Simulation summary

## cubic HK in Fm$\bar{3}$m, Nd atom occupying a K lattice site ($\mathrm{Nd_{K}}$)
r2SCAN with HSE06 band edges results
remark: 4f levels left out
(+2/+1) thermodynamic transition level above the valence band edge: 2.42 eV
(+2/+1) thermodynamic transition level below the conduction band edge: 2.08 eV
(+1/0) thermodynamic transition level above the valence band edge: 3.49 eV
donor ionization energy (+1/0): 1.01 eV
acceptor ionization energy (0/−1): 4.38 eV
(0/−1) thermodynamic transition level below the conduction band edge: 0.12 eV